Computed values

| Crystal | Symmetry | System | Theory | Remark | Result |
|---|---|---|---|---|---|
| single Mg atom adsorbed on Ni(111) | - | - | transition-state theory on r2SCAN+rVV10 with RPBE's prefactor | this method missed its lab check on barriers; only a scale, as the barrier is under 3 kT | Γ_hop per path in the easiest direction at 25 °C 3.8e+11 s⁻¹; Γ_hop per path in the easiest direction at 100 °C 5.3e+11 s⁻¹; Γ_hop per path in the easiest direction at 250 °C 7.8e+11 s⁻¹; Γ_hop per path in the easiest direction at 400 °C 9.6e+11 s⁻¹ |
| gaseous CoCl2(NHMe2) | - | name: dichloro(dimethylamine)cobalt | binary-encounter-Bethe (BEB) theory on Hartree-Fock orbitals with an ωB97M-V threshold | not checked against measurements; Hartree-Fock's electronic state may differ from DFT's | Maxwellian electron-impact ionization rate coefficient at Te = 2 eV 3.6e-16 m³/s; Maxwellian electron-impact ionization rate coefficient at Te = 3 eV 3.1e-15 m³/s; Maxwellian electron-impact ionization rate coefficient at Te = 5 eV 2.1e-14 m³/s; Maxwellian electron-impact ionization rate coefficient at Te = 10 eV 1.1e-13 m³/s |
| freestanding (001)-oriented tetragonal ZrO2 (P42/nmc) thin film with a thickness of 6 cation layers | - | indices based on a 3.6 × 3.6 × 5.2 Å unit cell, -1.5% in-plane biaxial strain, no adsorbates | PBEsol on r2SCAN+rVV10 geometries | not checked against measurements | specific surface energy (mean of both faces, relative to the equally strained crystal) 1.33 J m-2; E_rel (ref. bulk m-phase, P21/c, at zero strain) 443.9 meV per cation; bulk energy change from the unstrained monoclinic (P21/c) phase to the parent crystal at the slab's strain 96.3 meV per cation; absolute vacuum-level difference between the two surfaces 0.00 eV |
| an antiparallel bilayer of WS2 on MoS2 in AbA CbC stacking | - | sites lettered from the bottom, anions in capitals, strained to a common lattice, in an applied vertical field D/ε0, positive upward, atoms held fixed, steps are vacuum above minus below, without the applied field's own drop | r2SCAN+rVV10 | not checked against measurements | potential step under an external out-of-plane electric field of 2 V/nm 2070.2 mV |
| reaction C2H2* → 2 CH* on Ni/Si-terminated NiSi(010) (axes b < a < c) | - | - | harmonic transition-state theory on rev-vdW-DF2 | this method missed its lab check on barriers; the barrier may be too low, as DFT didn't follow the whole path | log10 of the rate constant of the forward reaction in s⁻¹ at 200 °C 1.5; log10 of the rate constant of the forward reaction in s⁻¹ at 300 °C 3.5; log10 of the rate constant of the forward reaction in s⁻¹ at 400 °C 4.9; base-10 logarithm of the per-site reverse rate constant in s⁻¹ at 300 °C and unit coverages 2.8; log10 of the reaction probability per gas-surface collision at 300 °C 0.0 |
| gaseous TiClBr2 | - | name: dibromochlorotitanium | r2SCAN-D4//ωB97X-D3(BJ) | not checked against measurements | adiabatic ionization potential 8.47 eV; VEA 1.63 eV; adiabatic electron affinity (EA_a) 1.99 eV; anion VDE 2.39 eV |
| isolated neutral Hf–Pt atom pair | - | lowest electronic state found, relative to the separated-atom limit | scalar-relativistic ωB97M-V | not checked against measurements; lacks spin-orbit coupling, which matters here | E_int at R = 1.1 Å 171.2 eV; E_int at R = 1.2 Å 104.3 eV; E_int at R = 1.3 Å 63.15 eV; E_int at R = 1.4 Å 37.44 eV; E_int at R = 1.5 Å 21.10 eV; E_int at R = 1.6 Å 10.81 eV |
| the reaction Al(CH3)2Cl* → Al(CH3)2* + Cl* on Al-terminated θ-CuAl2(001) | - | - | optB88-vdW//rev-vdW-DF2 | the same calculation in rev-vdW-DF2 missed its lab check | forward activation barrier from the adsorbed reactant 0.42 eV; saddle-point energy with respect to the gaseous reactant -0.97 eV |
| transition state of the gas-phase abstraction Rh(acac)(cod) + OH → Rh(CH3C(O)CHC(CH2)O)(cod) + H2O | - | doublet path; acac: acetylacetonate, cod: 1,5-cyclooctadiene | ωB97X-D3(BJ) | - | bond-breaking C···H distance 1.49 Å; C–H Mayer BO (bond being broken) 0.45; O-H distance (forming bond) 1.21 Å; O–H Mayer bond order (forming bond) 0.48 |
| surface reaction Al(CH3)3Cl(ads) + RuCl3(ads) → Al(CH3)2Cl(ads) + Ru(CH3)Cl3(ads) on Ru(0001) | - | - | optB88-vdW//rev-vdW-DF2 | the same calculation in rev-vdW-DF2 missed its lab check; a bond is so stretched that an adsorbate may be little more than its pieces; the barrier may be far too high, as the path may not begin at the reactant's lowest pose; the path may not begin at the reactant's pose; only an estimate, as no saddle converged | reaction barrier referenced to the separately adsorbed reactants 1.27 eV |
| O-adsorbed RuAl(110) (θ = 16.0 O/nm², initially adsorbate-free surface) | - | removal of one surface atom as AlO(g), 1.00 nm² surface cell | r2SCAN+rVV10 | not checked against measurements; a rebuilt layer, which a real surface needn't reach; an upper bound; r2SCAN+rVV10's magnetism here may be an artefact | lowest removal energy found among the sites, with any ligands supplied by the surface 7.72 eV |
| gas-phase reaction ZnH(NiPr2) → ZnH(NHiPr) + propene | - | - | transition-state theory on PBE0-D3(BJ) | not checked against measurements | decadic logarithm of k∞ in s⁻¹ at a temperature of 200 °C -15.1; decadic logarithm of k∞ in s⁻¹ at a temperature of 300 °C -10.1; decadic logarithm of k∞ in s⁻¹ at a temperature of 400 °C -6.6 |
| ZnInGaO4 | R3m | magnesium substitutional on zinc (Mg(Zn)), direction-averaged, ordered cell, neutral charge state | PBEsol (partly with r2SCAN force constants) + T-matrix and Boltzmann transport | the same calculation in r2SCAN missed its lab check; the real, disordered material conducts heat much less well | 300 K lattice thermal conductivity at a defect density of 1E17 cm-3 23.2 W/mK; lattice component of the thermal conductivity at 300 K with 1 × 10¹⁸ defects per cm³ 23.2 W/mK; lattice heat conductivity for 1 × 10¹⁹ defects per cubic centimeter at 300 K 23.1 W/mK; κL at 300 K with 1 × 10²⁰ defects/cm³ 22.0 W/mK; lattice thermal conductivity κL (300 K, 1e21 defects/cm³) 17.5 W/mK |
| wurtzite AlN alloyed with Ga and Lu at 16.7% and 16.7% of the cation sites, respectively | - | fully relaxed, single Al32Ga8Lu8N48 SQS | LDA | not checked against measurements | unit-cell dimension a 3.197 Å; cell parameter c 5.051 Å |
| P42/nmc tetragonal ZrO2, Sr on 9.38% of cation sites, compensating O vacancies on 4.69% of O sites | - | fully relaxed, single Zr29Sr3O61 SQS | r2SCAN | not checked against measurements; the tetragonal cell is distorted, and is tetragonal only on average; nearer to cubic than to tetragonal | smallest pseudocubic lattice constant 5.153 Å; second-longest pseudocubic lattice parameter 5.169 Å; longest pseudocubic lattice constant 5.179 Å |
| zinc blende GaN with Zn on 4.17% of the cation sites and Zr on 4.17% of the cation sites | - | stress-free, one quasi-random Ga44Zn2Zr2N48 cell | r2SCAN+rVV10 | - | Ga effective coordination number 4.0; average length of bonds to Ga 1.947 Å; Zr effective coordination number 4.0; average length of bonds to Zr 2.054 Å; Zn effective coordination number 4.0; average length of bonds to Zn 2.018 Å |
| an isolated pair of neutral Sc and Se atoms | - | lowest electronic state found, head-on collision, by centre-of-mass energy | scalar-relativistic Hartree-Fock | not checked against measurements | minimum interatomic separation R_min in a collision at 1000 eV 0.539 Å; minimum interatomic separation R_min in a collision at 3000 eV 0.373 Å |
| reaction Ni(PF3)4(g) + 6 SiH2Cl2(g) → NiSi2(s) + 4 SiHCl3(g) + 4 PF3(g) + 4 H2(g) | - | - | ωB97M(2) with measured sublimation enthalpies and rev-vdW-DF2's formation energy of the solid | the same calculation in ωB97M-V missed its lab check | ΔH_rxn(298 K) 2.16 eV |
| reaction SiH2I2(a) → SiH2I(a) + I(a) on δ-Ni2Si(100), Ni termination, b < a < c axis convention | - | - | harmonic transition-state theory on rev-vdW-DF2 | this method missed its lab check on barriers; an adsorbate has partly split; it probably has a faster way to split | log10 of the rate constant of the forward reaction in s⁻¹ at 200 °C 9.2; log10 of the rate constant of the forward reaction in s⁻¹ at 300 °C 9.8; log10 of the rate constant of the forward reaction in s⁻¹ at 400 °C 10.2 |
| polar orthorhombic (Pca21) ZrO2 with Al on 6.25% of the cation sites and compensating vacancies on 1.56% of the O sites | - | (001) film at -1% biaxial strain, one quasi-random Zr30Al2O63 cell | r2SCAN+rVV10 | - | Al effective coordination number 5.0; average length of bonds to Al 1.900 Å; Zr effective coordination number 6.6; average length of bonds to Zr 2.132 Å; O effective coordination number 3.3; average length of bonds to O 2.114 Å |
| ligand redistribution TiBr4(g) + SiH2I2(g) → TiBr3I(g) + SiH2BrI(g) | - | - | PBE0-D3(BJ)//ωB97X-D3(BJ) | not checked against measurements | ΔH of reaction at 298 K 1.5 kJ mol⁻¹ |
| an isolated pair of neutral Cd and Re atoms | - | lowest electronic state found, spin-unrestricted | scalar-relativistic PBE0 | unlike r2SCAN's | excess of α over β electrons at an interatomic distance of 0.7 Å 1 |
| non-crystalline In–Ga–Zn oxide with [In]:[Ga]:[Zn] = 10:1:1 | - | O atom (bonded to 2 In and 1 Ga at 1.92 to 2.11 Å), quenched, defect-free, sample ID 2 | HSE06 on r2SCAN geometries | such values missed their lab check; a learned potential made the glass | nuclear quadrupole coupling constant C_Q of ¹⁷O 3.55 MHz |
| corundum-type Ga2O3 | - | titanium substitutional on gallium (Ti(Ga)), charge state +1, free-carrier scattering neglected, defect concentration 1 × 10²⁰ cm⁻³ | HSE06 (partly with r2SCAN force constants) + T-matrix and Boltzmann transport | the same calculation in r2SCAN missed its lab check on dopants that give free carriers; the defect's scattering is probably a little low | average rate of phonon scattering by defects at 1.5 THz 0.26 ns⁻¹; average rate of phonon scattering by defects at 2 THz 1.1 ns⁻¹; average rate of phonon scattering by defects at 3 THz 9.8 ns⁻¹; average rate of phonon scattering by defects at 4 THz 32 ns⁻¹; average rate of phonon scattering by defects at 6 THz 28 ns⁻¹; average rate of phonon scattering by defects at 8 THz 72 ns⁻¹ |